DFT results

Crystal & Symmetry & Case & Method & Remark & ³¹P HFC A$_{xx}$ (principal value of smallest magnitude) [MHz] & ³¹P hyperfine parameter A$_{yy}$ (principal value of intermediate magnitude) [MHz] & Largest-magnitude principal value of the ³¹P hyperfine tensor [MHz] \\
\hline
gallium phosphide GaP & - & complex formed by a vacant gallium site and hydrogen at an interstitial site, charge -1, spin 1/2, about Cs symmetry, nucleus: P with 4 Ga at 2.36 to 2.38 Å, 3.82 Å from the atom with the most spin, mean of 2 alike & HSE06 & the isotropic part lacks core polarization & 23.6 & 24.5 & 77.2 \\
gallium nitride GaN & - & complex formed by phosphorus at the nitrogen position and interstitial nitrogen, charge 0, spin 1/2, about Cs symmetry, nucleus: P with 1 N at 1.61 Å and 4 Ga at 2.17 to 2.67 Å, part of the defect and with the most spin & HSE06 & the isotropic part lacks core polarization & -71.1 & -77.7 & 588 \\
hafnon (HfSiO$_{4}$) & - & complex formed by nitrogen at the oxygen position and phosphorus at the silicon position, charge +1, spin 1/2, about Cs symmetry, nucleus: P with 3 O at 1.54 Å and 1 N at 1.63 Å, part of the defect, 1.63 Å from the atom with the most spin & HSE06 & the isotropic part lacks core polarization & -85.7 & -86.3 & -92.6 \\
beta-Si$_{3}$N$_{4}$ & #176 & complex formed by magnesium at the silicon position and phosphorus at the silicon position, charge 0, spin 1/2, about C1 symmetry, nucleus: P with 4 N at 1.57 to 1.69 Å, part of the defect, 3.56 Å from the atom with the most spin & HSE06 & the isotropic part lacks core polarization & -3.15 & -5.50 & -5.88 \\
indium phosphide InP & - & indium on the phosphorus site, charge +3, spin 1/2, about Cs symmetry, nucleus: P with 4 In at 2.54 to 2.56 Å, 7.39 Å from the atom with the most spin, mean of 2 alike & HSE06 & this charge is never the stable one; the isotropic part lacks core polarization & 13.6 & 14.0 & 30.6 \\